fluorinated anatase TiO$_2$(101), with 10.3 F per nm², reaction Ti* + 4 F* + 2 SiI4(g) → Ti vacancy + TiF2I2(g) + 2 SiFI3(g) at a top Ti atom (originally bonded to 4 O and 2 F), periodic surface cell, 1.16 nm² in area / rev-vdW-DF2//r²SCAN+rVV10 (remark: r2SCAN+rVV10 missed its lab check on which materials etch) / overall reaction energy per atom removed: 2.53 eV